Simulation summary

- S6Te2Zr (space group C2/m), (001)-plane biaxial strain: -2%: PET-OMat-S+D3(BJ) (machine-learned potential) volume 23.0 Å³ per atom
- GePb5C2 (space group R3m): HSE12s volume 25.0 Å³ per atom